Computed values

| Crystal | Case | Theory | Remark | Result |
|---|---|---|---|---|
| polar orthorhombic (Pca21) ZrO2 with Er on 6.25% of the cation sites and compensating vacancies on 1.56% of the O sites | (001) film at -2% biaxial strain, one quasi-random Zr30Er2O63 cell, uniform polarization reversal with the polar and spacer layers swapping roles | r2SCAN | not checked against measurements | energy barrier for polarization reversal 36.9 meV per formula unit; E_reversed − E_initial (dopants fixed in place) 20.6 meV per formula unit; switched charge density along c divided by two (Ps) 52.2 μC/cm² |
| wurtzite GaN with Mg on 16.7% of the cation sites and Si on 16.7% of the cation sites | (0001) film at +2% biaxial strain, one quasi-random Ga32Mg8Si8N48 cell, uniform polarization reversal through the layered hexagonal structure | LDA | not checked against measurements | energy barrier for polarization reversal 417.8 meV per formula unit; E_reversed − E_initial (dopants fixed in place) 3.0 meV per formula unit; switched charge density along c divided by two (Ps) 128.6 μC/cm² |
| Sr/Zr co-substituted wurtzite GaN with cation-site fractions of 12.5% Sr and 12.5% Zr | stress-free, one quasi-random Ga36Sr6Zr6N48 cell, lowest unconstrained path found for polarization reversal in 48 formula units | HSE06 on r2SCAN+rVV10 geometries | not checked against measurements | energy barrier for polarization reversal 63.3 meV per formula unit |
| polar Pca2₁ phase of Hf0.5Zr0.5O2 with 3.12 cat.% Y and H on 1.56% of anion sites | stress-free, one quasi-random Zr16Hf15YO63H cell, uniform polarization reversal with oxygen crossing the cation planes, through Pbcm | PBEsol | not checked against measurements | energy barrier for polarization reversal 147.6 meV per formula unit; E_reversed − E_initial (dopants fixed in place) 0.6 meV per formula unit; switched charge density along c divided by two (Ps) 66.5 μC/cm² |